Computed values

According to r²SCAN, an O atom (bonded to 2 In and 1 Ga; 3.51 Å from the defect) at interstitial H (charge -1; as H on metal; nearest metals Zn at 1.8 Å, In at 1.9 Å, Zn at 2.5 Å, In at 3.4 Å and Zn at 3.5 Å) in melt-quenched amorphous InGaZnO₄ (quench rate 3 K/ps) (remark: not checked against measurements; a learned potential made the glass; usually not the lowest form at this charge; includes a lasting rearrangement of the glass; without the cell's charged background, about 0.2 eV higher per unit of positive charge; with the core hole its sign may differ) has an O 1s XPS binding energy shift (initial-state approximation) referenced to the mean of all O sites in the defect-free film of -0.02 eV and an initial-state O 1s core-level binding energy shift relative to the same atom in the defect-free structure of 0.14 eV.